Formula; Symmetry; Case; Theory; Result
Ta2MgN3; P6_3/mcm, #193; nickel at an interstitial site; the study of a defect (r2SCAN, against HSE06's band edges); "defect formation energy at mid-gap under the most favorable growth conditions 7.02 eV; midgap interstitial formation energy E_form relative to the elemental phase 7.02 eV"
Ag2HgSiTe2Se2; C2; interstitial Li; the study of a defect (r2SCAN+rVV10, against HSE06's band edges); "defect formation energy at mid-gap under the most favorable growth conditions 0.42 eV; midgap interstitial formation energy E_form relative to the elemental phase -1.49 eV"
3C-silicon carbide; -; vanadium substituting for silicon; the study of a defect (r2SCAN, against HSE06's band edges, with one trapped carrier's self-interaction removed); defect formation energy at mid-gap under the most favorable growth conditions 2.32 eV
AlTaO4 (aluminum tantalate); Pbcn, #60; gallium at an interstitial site; the study of a defect (r2SCAN, against HSE06's band edges, with one trapped carrier's self-interaction removed); "defect formation energy at mid-gap under the most favorable growth conditions -0.10 eV; midgap interstitial formation energy E_form relative to the elemental phase -0.10 eV; defect formation energy at mid-gap on the lowest-energy site under the most favorable growth conditions -0.10 eV"
Cu2CdGeTe3Se; Cm; interstitial H; the study of a defect (r2SCAN+rVV10, against HSE06's band edges); defect formation energy at mid-gap under the most favorable growth conditions 1.71 eV
RhSb2; P21/c; interstitial H; the study of a defect (r2SCAN, against HSE06's band edges); defect formation energy at mid-gap under the most favorable growth conditions 1.37 eV
ordered GeTe0.25Se0.75; Pmn2_1, #31; phosphorus substituting for selenium; the study of a defect (r2SCAN+rVV10, against HSE06's band edges); defect formation energy at mid-gap under the most favorable growth conditions 0.16 eV
NdLuO3; Pnma; interstitial Nd; the study of a defect (r2SCAN, against HSE06's band edges); "defect formation energy at mid-gap under the most favorable growth conditions 3.41 eV; midgap interstitial formation energy E_form relative to the elemental phase 3.41 eV"